Computed values

Pb₄SeTe₃ (Cmmm) | GW (G₀W₀@r2SCAN) | theoretical band gap E_g: 0.80 eV
BaVBiO₆ (P312) | HSE | theoretical band gap E_g: 2.29 eV
MgAg₂SnSe₄ (P4̄2m), +3% axial strain in the [001] direction | HSE | theoretical band gap E_g: 0.98 eV
Na2SnGeTe4 (Fmm2) | HSE | theoretical band gap E_g: 0.90 eV